Computed values

bare Mo(110), surface Mo atom (bonded to 10 Mo, and to Ti of the adsorbate; level with the adsorbate-free surface's top heavy atom; one of 2 alike) beside the adsorbed product of the step TiCl2* → TiCl* + Cl* (earlier: TiCl4 dissociates at its bond to Cl, then the fragment gives Cl to the face), coverage 0.89 per nm²
functional: PBEsol ΔSCF on r2SCAN+rVV10 geometries
remark: its lab check passed, but had no case like this; the product may have lower forms
Fermi-referenced Mo 3d5/2 XPS binding energy calibrated to a single measured peak: 227.50 eV
ΔBE(Mo 3d5/2) vs. the substrate peak: -0.40 eV